DFT results

rhombohedral LaAlO$_{3}$(01$\bar{1}$2) covered by SnSb$_{2}$Te$_{4}$(0001) was studied in r²SCAN+rVV10, where its closest atomic contact across the interface equals 2.03 Å.
Within r2SCAN, the L12 AlCu$_{3}$(111) surface (space group Pm$\bar{3}$m) is found to have a specific surface energy of 1.47 J/m².
Within r²SCAN+rVV10, MgPd(100) covered by W$_{5}$Si$_{3}$(100) is found to have a work of separation (WoS) of 3.30 J/m², a closest atomic contact across the interface of 2.28 Å and a Φ(W$_{5}$Si$_{3}$) − Φ(MgPd) of -0.146 eV.
Within r²SCAN+rVV10, I-4 Ti3Ge(100) on P3221 SiO2(10-10) is found to have a closest atomic contact across the interface of 2.04 Å.